| crystal | symmetry | system | theory | strain energy [meV per atom] | shear stress τ [GPa] |
|---|---|---|---|---|---|
| FeNiB2 | Amm2 | +1.5% shear strain between [001] and [010] | SevenNet-0 (machine-learned potential) | 0.442 | 1.182 |